Computed values

## FeCo$_{5}$Pt$_{4}$ intermetallic (Amm2, no. 38)
BEEF-vdW results
remark: doubtful: it includes the strain energy of another functional's geometry
E$_{f}$: 0.03 eV atom⁻¹

## CdSn$_{4}$Te$_{5}$ (cadmium tin telluride) (I4/mmm, no. 139), (110)-oriented surface, 9.4 Å thick film
BEEF-vdW results
density of states within about 0.2 eV of the Fermi energy: 0.051 states/eV per atom

## RbIn$_{4}$ intermetallic (I4/mmm, no. 139), neutral indium antisite on the rubidium site (In$_{\mathrm{Rb}}$), In-rich limit, 25-atom supercell
HSE results
remark: doubtful: it includes the strain energy of another functional's geometry
formation energy E$_{f}$: 0.43 eV

## Zr2TiVS8 (P-3m1), Se substituting for S (site 1 of 4), 1 in 24
PBEsol+DMFT results
largest local d moment surviving at long times in the paramagnet: 0.986 μB
instantaneous d-shell moment (maximum over sites): 1.924 μB

## MgYPd intermetallic (P$\bar{6}$2m, no. 189), (10$\bar{1}$0)-oriented surface, 19.2 Å thick film
r²SCAN results
calculated band-gap energy: 0.00 eV

## ScTeI (Pmmn, no. 59), two-dimensional crystal, 3L
HSE06+D3 results
cleavage energy E$_{cl}$: 0.17 J/m^2

## IrNi$_{5}$ intermetallic (P$\bar{6}$2m, no. 189), (10$\bar{1}$0)-oriented surface, 3.8 Å thick film
MACE-MPA-0 (machine-learned potential) results
surface energy γ: 2.07 J/m^2

## HfNbAg$_{2}$Ge$_{4}$ (hafnium niobium silver germanide) (Imma, no. 74)
r2SCAN-L results
remark: doubtful: it includes the strain energy of another functional's geometry
E$_{f}$: -0.17 eV atom⁻¹

## HfTiMo$_{2}$W$_{2}$O$_{18}$ (I4mm, no. 107)
PET-OMat-S (machine-learned potential) results
maximum phonon frequency at Γ (simulation cell): 973.8 cm^-1

## ZrTaNb$_{4}$N$_{6}$ (zirconium tantalum niobium nitride) (P3m1, no. 156), tungsten substituting for niobium (W$_{\mathrm{Nb}}$) (site 4 of 4), on 1 of 16 sublattice sites
r2SCAN+SOC results
remark: doubtful: it includes the strain energy of another functional's geometry
substitution energy: 2.38 eV

## CaAgSb (calcium silver antimonide) (Pnma, no. 62)
DFT-LDA results
remark: doubtful: it includes the strain energy of another functional's geometry
E$_{f}$: -0.75 eV atom⁻¹

## ScAg$_{2}$Zn intermetallic (P4mm, no. 99)
PET-OMAD-S (machine-learned potential) results
volume per atom: 17.2 A^3/atom

## Cs$_{2}$AuMnBr$_{6}$ (cesium gold manganese bromide) (I4/mmm, no. 139), (100)-oriented surface, 3.9 Å thick film
PBEsol+DMFT results
largest local d moment surviving at long times in the paramagnet: 4.217 μB
instantaneous d-shell moment (maximum over sites): 4.301 μB

## lacunar spinel Ti$_{4}$GaS$_{8}$
DFT-LDA results
density of states within about 0.4 eV of the Fermi energy: 0.651 states/eV per atom

## Sc$_{5}$HfZn$_{6}$ intermetallic, thin (010)-oriented layer, ≈14-Å-thick layer, film plane {110} in the underlying cubic frame, outermost Sc exchanged for Lu
r²SCAN results
vacuum work function: 3.56 eV

## Ba2WO3F4 (Cc), Se substituting for O (site 3 of 3), 1 in 12
r2SCAN+D3(BJ) results
calculated largest eigenvalue gap in the neighborhood of the Fermi level: 2.632 eV
calculated E$_{LUMO}$ − E$_{HOMO}$: 2.632 eV

## Ga$_{2}$TeSe (C2/m, no. 12), two-dimensional crystal, 1L nanosheet
r2SCAN+D3(BJ) results
ionization potential (IP): 5.73 eV

## Ag$_{2}$MnSbSe$_{4}$ (Pmn2$_{1}$, no. 31)
PBEsol+DMFT results
largest local d moment surviving at long times in the paramagnet: 4.124 μB
instantaneous d-shell moment (maximum over sites): 4.215 μB

## chalcopyrite CdSiAs$_{2}$, iron substituting for silicon (Fe$_{\mathrm{Si}}$), doped with 25% iron
HSE results
calculated largest eigenvalue gap in the neighborhood of the Fermi level: 0.428 eV
calculated E$_{LUMO}$ − E$_{HOMO}$: 0.000 eV
total spin magnetic moment of the cell: 4 μB
maximum site-projected spin moment: 3.646 μB
observed: undoped CdSiAs2 (chalcopyrite, I-42d): band gap = 1.55 eV (at Γ)

## LaGe (Pnma)
HISS+SOC results
density of states within about 0.4 eV of the Fermi energy: 0.585 states/eV per atom

## Rb$_{2}$LiAlF$_{6}$ (rubidium lithium aluminum fluoride) (P$\bar{3}$m1, no. 164), (11$\bar{2}$0)-oriented surface, 11.7 Å thick film
HLE16 results
ionization potential (IP): 9.06 eV

## Ge$_{4}$Se$_{5}$O$_{3}$ (P1, no. 1)
HSE results
calculated band-gap energy: 2.56 eV

## HgMgTe2 (R3m), (11-20) surface, 4.6 Å film
PET-OMAD-S (machine-learned potential) results
surface energy γ: 0.22 J/m^2

## Mg$_{6}$PtAg$_{2}$ intermetallic (P$\bar{3}$m1, no. 164), (10$\bar{1}$0)-oriented surface, 16.2 Å thick film
GGA-PBEsol results
calculated band-gap energy: 0.00 eV

## Sr3Fe2GaO9 (P-3m1), neutral Sr vacancy (site 1 of 2), 45-atom cell, from the pure elements
MS0 results
remark: doubtful: it includes the strain energy of another functional's geometry
formation energy E$_{f}$: 7.88 eV

## NbMo$_{2}$ intermetallic (I4/mmm, no. 139)
HISS results
calculated band-gap energy: 0.00 eV

## Y$_{2}$RuNi intermetallic (P4/mmm, no. 123), (110)-oriented surface, 7.1 Å thick film
HSE results
calculated band-gap energy: 0.00 eV

## Cs$_{3}$GaP$_{2}$ (cesium gallium phosphide) (P2$_{1}$/c, no. 14), silicon substituting for gallium (Si$_{\mathrm{Ga}}$) (site 1 of 2), on 1 of 8 sublattice sites
r2SCANh results
remark: doubtful
calculated largest eigenvalue gap in the neighborhood of the Fermi level: 0.898 eV

## V3Mn2Al2 (R-3m), neutral Mn-on-Al antisite, 28-atom cell, from the pure elements
PET-OMat-S (machine-learned potential) results
formation energy E$_{f}$: 0.54 eV

## Mn$_{2}$Al intermetallic (I4/mmm, no. 139), rhenium substituting for manganese (Re$_{\mathrm{Mn}}$), on 1 of 18 sublattice sites
DFT-LDA results
density of states within about 0.4 eV of the Fermi energy: 0.838 states/eV per atom

## Zn$_{2}$Ga$_{3}$Al$_{3}$ intermetallic (Immm, no. 71), (010)-oriented surface, 9.9 Å thick film
vdW-DF3-opt2 results
remark: doubtful: it includes the strain energy of another functional's geometry
surface energy γ: 0.79 J/m^2

## Y$_{2}$Cu$_{2}$Ga intermetallic (C2/c, no. 15), (010)-oriented surface, 5.4 Å thick film
HSE results
vacuum work function: 3.22 eV